{"compound": "orthorhombic CaMg14ZnO16", "space_group": "Pmmm, orthorhombic", "method": "HSE06", "theoretical band gap including spin-orbit coupling [eV]": 5.35}
{"compound": "orthorhombic SrCaAl", "space_group": "Cmcm, orthorhombic", "method": "r²SCAN", "unscreened Drude plasma frequency ħω_p [eV]": 2.79, "lowest bare plasma energy over all polarisations [eV]": 2.23, "first (lowest) plasmon energy [eV]": 9.70, "plasmonic FOM (−Re ε/Im ε) at 633 nm": 0.67, "solar absorptance of an opaque sample [%]": 40, "light transmittance τv of a 10 nm layer [%]": 46}
{"compound": "monoclinic BaNiCu", "space_group": "P2_1/m, monoclinic", "method": "r2SCAN+rVV10", "elastic stiffness C46 [GPa]": -0.7}
{"compound": "rhombohedral Hf2GaC", "space_group": "R3m, rhombohedral", "method": "r²SCAN", "per-atom electron population of the occupied C(2p) states": 3.3, "occupied C 2p band center relative to the Fermi level [eV]": -3.52}
{"compound": "tetragonal CrMn5Co2", "space_group": "I4/mmm, tetragonal", "method": "r²SCAN", "perceptual lightness L*": 78, "CIELAB a*": 0.00, "b* (CIELAB color)": -2, "chroma C*": 2}
{"compound": "monoclinic La4Ni2Al5", "space_group": "P2/m, monoclinic", "method": "r²SCAN", "unscreened Drude plasma frequency ħω_p [eV]": 3.38, "lowest bare plasma energy over all polarisations [eV]": 2.58, "first (lowest) plasmon energy [eV]": 12.53, "plasmonic FOM (−Re ε/Im ε) at 633 nm": 0.27, "solar absorptance of an opaque sample [%]": 38, "light transmittance τv of a 10 nm layer [%]": 26}
{"compound": "cubic Fe10AlB3", "space_group": "Fm-3m, cubic", "method": "r²SCAN", "plasma frequency ωp [eV]": 2.59, "r.m.s. Fermi speed [×10⁵ m/s]": 2.48, "resistivity–mean free path product (ρλ) [×10⁻¹⁶ Ω m²]": 21.5, "degree of spin polarization of the current [%]": 53}
{"compound": "trigonal RbLiPaCl6", "space_group": "P-31c, trigonal", "method": "r2SCAN+rVV10", "n-type DOS effective mass [m_0]": 28, "CB effective density of states at 300 K [cm^-3]": 3.6e+21, "energy of the next same-spin conduction band above the lowest conduction band [eV]": 0.00, "separation between Ec↑ and Ec↓ [eV]": 0.34, "valence-band density-of-states effective mass [m_0]": 26, "effective DOS Nv (T = 300 K) [cm^-3]": 3.4e+21}
{"compound": "monoclinic Mn3(PO4)2", "space_group": "P2_1/c, monoclinic", "method": "r2SCAN+U shifted to the HSE06 gap", "direct absorption edge (α = 1 μm⁻¹) [eV]": 5.53, "theoretical optical absorption onset relative to Eg [eV]": 0.86, "direct absorption edge (α = 10 μm⁻¹) [eV]": 6.73, "absorption coefficient at 589 nm from direct transitions [per μm]": 0.00, "ideal PCE at 0.5 μm absorber thickness (direct transitions only) [%]": 0.0}
{"compound": "Hf4InC2Se", "space_group": "P-6m2", "method": "r²SCAN", "average interband ε₂ between 800 and 2500 nm": 30}
{"compound": "tetragonal Ca2Pt4Al3Si", "space_group": "P-4m2, tetragonal", "method": "r²SCAN", "shear elastic modulus [GPa]": 33.8, "tensile modulus [GPa]": 92.9, "Poisson's ratio σ": 0.37, "ρ [g cm⁻³]": 8.86, "hydrostatic bulk modulus [GPa]": 123, "universal anisotropic index": 0.76}
{"compound": "Ca3MgO", "space_group": "Pm-3m", "method": "r²SCAN", "bulk modulus B [GPa]": 44}
{"compound": "SmNiGa", "space_group": "Pnma", "method": "r²SCAN", "reflectance (λ = 450 nm) [%]": 45, "reflectance (λ = 550 nm) [%]": 53, "reflectance (λ = 633 nm) [%]": 56, "reflectance (λ = 650 nm) [%]": 55}
{"compound": "orthorhombic YIrGa4", "space_group": "Cmcm, orthorhombic", "method": "r²SCAN", "mean Bader atomic volume of yttrium [Å^3]": 15.6, "mean Bader atomic volume of iridium [Å^3]": 22.8, "mean Bader atomic volume of gallium [Å^3]": 17.3}
{"compound": "tetragonal AgCu2SbTe4", "space_group": "I-42m, tetragonal", "method": "r2SCAN+rVV10", "reflectance (λ = 450 nm) [%]": 35, "reflectance (λ = 550 nm) [%]": 41, "reflectance (λ = 633 nm) [%]": 41, "reflectance (λ = 650 nm) [%]": 40}
{"compound": "Ta4Nb4W", "space_group": "I4/mmm", "method": "r²SCAN", "mean Bader atomic volume of tantalum [Å^3]": 17.8, "mean Bader atomic volume of niobium [Å^3]": 17.2, "mean Bader atomic volume of tungsten [Å^3]": 20.0}
{"compound": "hexagonal Y3PtZn3Ge2", "space_group": "P-62m, hexagonal", "method": "r²SCAN", "Vzz(Ge) [×10²¹ V/m²]": -9.00, "EFG asymmetry parameter η at the Ge site": 0.00, "modulus of the germanium nuclear quadrupole coupling e²Qq/h [MHz]": 42.7, "position of the highest-frequency peak in the germanium NQR spectrum [MHz]": 7.11}
{"compound": "hexagonal Sc3Cu4Sn2", "space_group": "P-62m, hexagonal", "method": "r²SCAN", "perceptual lightness L*": 76, "CIELAB a*": -1, "b* (CIELAB color)": 4, "chroma C*": 4}
{"compound": "rhombohedral KNi2S3", "space_group": "R-3m, rhombohedral", "method": "r²SCAN", "r2SCAN band gap before spin-orbit correction [eV]": 0.75}
{"compound": "hexagonal YFe3Si2", "space_group": "P6/mmm, hexagonal", "method": "r²SCAN", "wavelength of the reflectance dip [nm]": 510, "reflectance at the dip minimum [%]": 46}
{"compound": "Hf5NbFe4", "space_group": "P4/mmm", "method": "r²SCAN", "theoretical Eg [eV]": 0.00}
{"compound": "tetragonal K2BeSnSe4", "space_group": "I-4, tetragonal", "method": "r2SCAN+rVV10", "energy above the hull (EAH) [meV atom⁻¹]": 27, "cohesive energy (E_coh) [eV per atom]": 3.50, "ρ [g cm⁻³]": 3.90, "heat of formation with spin-orbit effects included [eV per atom]": -0.996}
{"compound": "Ba2PdIn7", "space_group": "P-4m2", "method": "r²SCAN", "product of resistivity and electron mean free path along the least favourable axis [×10⁻¹⁶ Ω m²]": 38.8}
{"compound": "hexagonal BiSc3N2", "space_group": "P6_3/mmc, hexagonal", "method": "r²SCAN", "cell volume per atom [Å³/atom]": 15.5}